crystal  space group  system  theory  lowest optical phonon at the zone centre (negative if imaginary) [cm⁻¹]
Ir₂RhAl₃  #65  ε_biax = +2% in the (001) plane, all other strains zero  MACE-MPA-0 (machine-learned potential)  88.07
KBeAs  #187  -  MACE-MPA-0 (machine-learned potential)  99.94